First-principles data

formula; theory; remark; result
Sigma 25 (534)[11-2] symmetric tilt CSL boundary in W (BCC); RPBE; the same calculation in r2SCAN missed its lab check; grain boundary energy 2.274 J/m²
the Σ25 (430)[001] symmetric tilt grain boundary in fcc Cu; RPBE; "the same calculation in r2SCAN missed its lab check; may depend on the cell's size"; grain boundary energy 0.571 J/m²
asymmetric 27.8° grain boundary (2 -8 7)/(-10 4 1) (Σ13) in fcc Rh; r2SCAN meta-GGA; not checked against measurements; grain boundary energy 1.39 J/m²
asymmetric 61.9° grain boundary (1 -5 5)/(-7 -1 1) (Σ17) in CsCl-type NiAl; r2SCAN meta-GGA; not checked against measurements; grain boundary energy 1.22 J/m²
the Σ3 (11 11 -1)/(115)[1-10] asymmetric tilt grain boundary in fcc Al; DFT (PBEsol); the same calculation in r2SCAN missed its lab check; grain boundary energy 0.312 J/m²
monoclinic HfO2 with a (-211) twin boundary; DFT (PBEsol); not checked against measurements; grain boundary energy 1.407 J/m²
Σ5 (001) twist grain boundary in fluorite CoSi2; DFT (PBEsol); "not checked against measurements; may include another fault beside the boundary; a lower structure may exist"; grain boundary energy 1.176 J/m²
asymmetric 21.8° grain boundary (1 -5 3)/(1 -17 5) (Σ21) in fcc Ir; DFT (PBEsol); not checked against measurements; grain boundary energy 1.86 J/m²
Σ77 (645)[11-2] symmetric tilt grain boundary in bcc Mo; DFT (PBEsol); the same calculation in r2SCAN missed its lab check; grain boundary energy 2.022 J/m²
12.7° [110] (-6 6 7)/(-7 7 5) ATGB in RuAl (CsCl structure); DFT (PBEsol); not checked against measurements; grain boundary energy 1.39 J/m²
Σ11(113) [1-10]-axis symmetric tilt boundary in face-centered cubic silver; r2SCAN meta-GGA; this method missed its lab check; "grain boundary energy 0.181 J/m²; excess volume per area 0.16 Å"
(21-32) twin in hexagonal close-packed zirconium; RPBE; the same calculation in r2SCAN missed its lab check; grain boundary energy 0.639 J/m²
Σ13 (510)[001] symmetric tilt grain boundary in rock-salt MgO; HSE06 hybrid DFT; not checked against measurements; grain boundary energy 1.587 J/m²
asymmetric 27.8° grain boundary (2 -8 7)/(-10 4 1) (Σ13) in CsCl-type IrAl; r2SCAN meta-GGA; not checked against measurements; grain boundary energy 1.67 J/m²
(31-44) twin in hexagonal close-packed ruthenium; DFT (PBEsol); the same calculation in r2SCAN missed its lab check; grain boundary energy 2.251 J/m²
the Σ57 (871)[-111] symmetric tilt grain boundary in bcc Ta; DFT (PBEsol); "the same calculation in r2SCAN missed its lab check; may depend on the cell's size"; grain boundary energy 0.949 J/m²